Computed values

With vdW-DF-cx, we obtain for the zirconium zinc cadmium oxide Zr<sub>8</sub>Zn<sub>3</sub>CdO<sub>2</sub> (space group P1, no. 1) a density of states within about 0.4 eV of the Fermi level of 0.805 states/eV per atom.
Calculations on Ca substituting for Nb in NbRu2Al (space group Fm-3m) (1 in 8) with AM05 yield a density of states within about 0.4 eV of the Fermi level of 0.511 states/eV per atom.
Calculations on a neutral Pd vacancy (site 4 of 5) in ScPd14Ag (space group P4/mmm) (32-atom cell) with HSE06 yield a density of states within about 0.4 eV of the Fermi level of 0.754 states/eV per atom.
Calculations on B substituting for C (site 1 of 2) in ZrTi5C6 (space group C2/m) (1 in 18) with HSE06 yield a density of states within about 0.4 eV of the Fermi level of 0.128 states/eV per atom.
With HSEsol, we obtain for Ge<sub>3</sub>Si (space group R-3, no. 148) a density of states within about 0.4 eV of the Fermi level of 0.135 states/eV per atom.
With r2SCAN+SOC, we obtain for the Ta<sub>V</sub> defect in intermetallic Nb<sub>6</sub>VPd (space group I4/mmm, no. 139) (sublattice concentration 1/4) a density of states within about 0.4 eV of the Fermi level of 0.966 states/eV per atom.
With r2SCAN, we obtain for intermetallic FeCo<sub>2</sub>Al<sub>4</sub> (space group I4/mmm, no. 139) (remark: doubtful) a density of states within about 0.4 eV of the Fermi level of 0.324 states/eV per atom, a spin polarisation near the Fermi level of -2.66 % and a largest spin moment on one atom of 1.312 μB.
With PBEsol, we obtain for intermetallic Mg<sub>6</sub>CoNiAu<sub>4</sub> (space group I4/mmm, no. 139) (remark: doubtful: it relaxed to a cell whose proportions differ from the given one's by over 8%) a density of states within about 0.4 eV of the Fermi level of 0.460 states/eV per atom, a spin polarisation near the Fermi level of -16.98 %, a largest spin moment on one atom of 0.553 μB and an energy of mixing from Mg3NiAu2 and Mg3CoAu2 in the P4/mmm structure of 1.736 meV/atom.
With r2SCAN, we obtain for the neutral Ni<sub>P</sub> defect in barium nickel phosphide Ba<sub>2</sub>NiP (space group R3m, no. 160) (periodic cell with 28 atoms) a density of states within about 0.4 eV of the Fermi level of 0.632 states/eV per atom.
Calculations on the lanthanum aluminum oxide La<sub>3</sub>AlO (space group Pm-3m, no. 221) with HSE06 yield a density of states within about 0.4 eV of the Fermi level of 0.495 states/eV per atom.
Calculations on the Fe<sub>Ge</sub> defect in Ni<sub>2</sub>Ge (dinickel germanide) (space group P6<sub>3</sub>/mmc, no. 194) (sublattice concentration 1/12) with r2SCAN+rVV10 yield a density of states within about 0.4 eV of the Fermi level of 0.567 states/eV per atom, a spin polarisation near the Fermi level of -10.26 %, a net spin moment of the cell of 5.436 μB and a largest spin moment on one atom of 3.327 μB.
Calculations on intermetallic TaIrCu<sub>4</sub> (space group F-43m, no. 216) with PBEsol yield a density of states within about 0.4 eV of the Fermi level of 0.365 states/eV per atom.
Calculations on intermetallic TiCoNiZn (space group I-4m2, no. 119) with HSE06 yield a density of states within about 0.4 eV of the Fermi level of 0.326 states/eV per atom.
Calculations on the Ni<sub>Si</sub> defect (next to 3 Ru, 4 Sc and 2 Ti) in scandium titanium ruthenium silicide Sc<sub>2</sub>TiRu<sub>3</sub>Si<sub>3</sub> (space group Cm, no. 8) (sublattice concentration 1/9) with HISS+SOC (remark: doubtful: the average over energy may be far from the value at the Fermi level itself, and can even change the other way) yield a density of states within about 0.4 eV of the Fermi level of 0.113 states/eV per atom.
With HSE06, we obtain for the neutral Ir<sub>W</sub> defect in intermetallic W<sub>2</sub>IrCo (space group P4/mmm, no. 123) (periodic cell with 32 atoms) a density of states within about 0.4 eV of the Fermi level of 0.370 states/eV per atom.
Calculations on Ti5TaAl6 (space group Cmmm) with HISS yield a density of states within about 0.4 eV of the Fermi level of 0.451 states/eV per atom.
With HSE06, we obtain for the neutral Cu<sub>i</sub> defect in MnS<sub>2</sub> (manganese disulphide) (space group Pm, no. 6) (periodic cell with 24 atoms) a density of states within about 0.4 eV of the Fermi level of 0.221 states/eV per atom, a spin polarisation near the Fermi level of 18.23 %, a net spin moment of the cell of 0.643 μB and a largest spin moment on one atom of 3.631 μB.
With r2SCAN, we obtain for intermetallic NbRh<sub>2</sub>Zn (space group I4/mmm, no. 139) a density of states within about 0.4 eV of the Fermi level of 0.354 states/eV per atom.
Calculations on the S<sub>N</sub> defect (next to 3 Hf and 3 Nb) in hafnium titanium niobium nitride HfTiNbN<sub>3</sub> (space group P3m1, no. 156) (sublattice concentration 1/27) with SCAN+rVV10 (remark: doubtful: the result may have an error that comes from the set-up or the analysis) yield a density of states within about 0.4 eV of the Fermi level of 0.389 states/eV per atom.
Calculations on the Ga<sub>Al</sub> defect in intermetallic Fe<sub>2</sub>ZnAl (space group P4/mmm, no. 123) (sublattice concentration 1/8) with v2-sregTM yield a density of states within about 0.4 eV of the Fermi level of 0.602 states/eV per atom, a spin polarisation near the Fermi level of -49.03 %, a net spin moment of the cell of 33.29 μB and a largest spin moment on one atom of 2.172 μB.
Calculations on intermetallic Ti<sub>3</sub>MnRh<sub>2</sub> (space group P4/mmm, no. 123) with MVS yield a density of states within about 0.4 eV of the Fermi level of 0.720 states/eV per atom.
With PBEsol, we obtain for intermetallic Mg<sub>3</sub>Y<sub>3</sub>Cu<sub>2</sub>Ga (space group P-62m, no. 189) a density of states within about 0.4 eV of the Fermi level of 0.734 states/eV per atom.
Calculations on TcTlCsFCl<sub>5</sub> (space group Imm2, no. 44) with r2SCAN (remark: doubtful: the average over energy may be far from the value at the Fermi level itself, and can even change the other way) yield a density of states within about 0.4 eV of the Fermi level of 0.884 states/eV per atom.
With optB88-vdW, we obtain for the neutral v<sub>Ba</sub> defect in barium magnesium aluminum germanide Ba<sub>2</sub>Mg<sub>3</sub>AlGe<sub>4</sub> (space group P-4m2, no. 115) (periodic cell with 30 atoms) a density of states within about 0.4 eV of the Fermi level of 0.242 states/eV per atom.
With rev-vdW-DF2, we obtain for the hafnium titanium selenide HfTi<sub>3</sub>Se<sub>8</sub> (space group P-3m1, no. 164) a density of states within about 0.4 eV of the Fermi level of 0.326 states/eV per atom and an energy of mixing from HfSe2 and TiSe2 in the P-3m1 structure of 12.19 meV/atom.
Calculations on the Pd<sub>Pt</sub> defect (10-fold site) in Fe2P-type Pt<sub>2</sub>Ge (16.7% Pd doping) with HSE06 (remark: doubtful) yield a density of states within about 0.4 eV of the Fermi level of 0.201 states/eV per atom.
Calculations on the neutral v<sub>Pd</sub> defect (next to 1 Ge and 11 Pd) in palladium germanide Pd<sub>8</sub>Ge (space group I4/mmm, no. 139) (periodic cell with 27 atoms) with r2SCAN yield a density of states within about 0.4 eV of the Fermi level of 1.000 states/eV per atom.
Calculations on the hafnium zirconium selenide HfZrSe<sub>3</sub> (space group R-3, no. 148) with rSCAN yield a density of states within about 0.4 eV of the Fermi level of 0.454 states/eV per atom.
With r2SCAN, we obtain for intermetallic Cu<sub>4</sub>Rh<sub>2</sub>Ti<sub>5</sub>Al (space group I4mm, no. 107) a density of states within about 0.4 eV of the Fermi level of 0.702 states/eV per atom, a spin polarisation near the Fermi level of 11.99 % and a largest spin moment on one atom of 0.835 μB.
With HSE06, we obtain for Hf2Ru6C (space group Fm-3m) a density of states within about 0.4 eV of the Fermi level of 0.568 states/eV per atom.
Calculations on the silver tin manganese telluride AgSnMnTe<sub>3</sub> (space group P2<sub>1</sub>/m, no. 11) with PBEsol yield a density of states within about 0.4 eV of the Fermi level of 0.403 states/eV per atom, a spin polarisation near the Fermi level of 36.09 %, a shear modulus (Hill average) of 13.46 GPa, a Young's modulus (Hill average) of 37.03 GPa, a largest spin moment on one atom of 3.812 μB and a Poisson's ratio (Hill average) of 0.375.
Calculations on As substituting for Si (5-fold site) in YIrSi3 (space group I4mm) (1 in 15) with LDA yield a density of states within about 0.4 eV of the Fermi level of 0.309 states/eV per atom.